reconstructed amorphous SiO2 with OH, recoil ejection of Si(OH) from the surface, single 25.65 eV recoil event, entire Si(OH) fragment knocked perpendicularly away from the surface, initially held by 3 Si–O bonds with its Si atom 1.69 Å lower than the highest atom, lateral cell area 1.45 nm², 0 K by r2SCAN molecular dynamics (remark: a learned potential made the glass) => net spin moment inside the atomic spheres of the Si(OH) at 5.13 fs 0.00 μB, net spin moment inside the atomic spheres of the Si(OH) at 10.38 fs 0.00 μB, net spin moment inside the atomic spheres of the Si(OH) at 17.06 fs 0.33 μB, net spin moment inside the atomic spheres of the Si(OH) at 24.55 fs 0.37 μB, net spin moment inside the atomic spheres of the Si(OH) at 33.16 fs 0.14 μB, net spin moment inside the atomic spheres of the Si(OH) at 43.54 fs 0.01 μB